DFT results

- CsRb2InBr4 in P2/m: PBEsol minimum optical phonon frequency ω_min at the Γ point (imaginary modes negative) 11.37 cm-1, relative permittivity εr (electronic contribution, averaged over directions) 3.166, polarization-averaged long-wavelength refractive index 1.779
- Hf₂AlN in R-3m, No. 166: HSE06 minimum optical phonon frequency ω_min at the Γ point (imaginary modes negative) 102.4 cm-1
- LuTi₂Ga₄ in I4/mmm, No. 139: PET-OMAD-S (machine-learned potential) minimum optical phonon frequency ω_min at the Γ point (imaginary modes negative) 63.46 cm-1
- V₃S₂Se₄ in P-3m1, No. 164: r²SCAN+D3(BJ) minimum optical phonon frequency ω_min at the Γ point (imaginary modes negative) 25.97 cm-1
- Hg₅S₄Se in Imm2, No. 44: Stillinger-Weber (force field) minimum optical phonon frequency ω_min at the Γ point (imaginary modes negative) 43.26 cm-1
- SrHgSn in P6₃mc, No. 186, -2% uniaxial strain along [0001]: PBEsol minimum optical phonon frequency ω_min at the Γ point (imaginary modes negative) 56.20 cm-1
- Ti₃MgC in Pm-3m, No. 221: PBEsol minimum optical phonon frequency ω_min at the Γ point (imaginary modes negative) 216.3 cm-1
- CdB2SiO6 in R-3: PBEsol minimum optical phonon frequency ω_min at the Γ point (imaginary modes negative) 150.7 cm-1, relative permittivity εr (electronic contribution, averaged over directions) 3.513, polarization-averaged long-wavelength refractive index 1.874, Δn (ne − no) -0.101
- SrW₂O₆ in C2/m, No. 12, -1.5% biaxial strain in the (001) plane, other dimensions held: HISS+SOC minimum optical phonon frequency ω_min at the Γ point (imaginary modes negative) 115.4 cm-1
- Ag₂AuIn in P4/mmm, No. 123: LDA minimum optical phonon frequency ω_min at the Γ point (imaginary modes negative) 78.51 cm-1
- ScIn₂AlN₄ in Cmmm, No. 65: SevenNet-0 (machine-learned potential) minimum optical phonon frequency ω_min at the Γ point (imaginary modes negative) -160.9 cm-1
- CsBr₂ in C2/m, No. 12: r2SCAN minimum optical phonon frequency ω_min at the Γ point (imaginary modes negative) 16.84 cm-1
- La₂Ga₂AlAs₅ in I-4m2, No. 119, on the lattice of In2Ga2AlAs5: PBEsol minimum optical phonon frequency ω_min at the Γ point (imaginary modes negative) -63.92 cm-1
- Ca2NiAuIn4 in Amm2: r2SCAN minimum optical phonon frequency ω_min at the Γ point (imaginary modes negative) 68.83 cm-1
- AuAlS2 in P42/m: MACE-MPA-0 (machine-learned potential) minimum optical phonon frequency ω_min at the Γ point (imaginary modes negative) 48.81 cm-1
- MoSeTe in P-3m1, No. 164, on the lattice of ZrSeTe: r²SCAN+rVV10 minimum optical phonon frequency ω_min at the Γ point (imaginary modes negative) 15.74 cm-1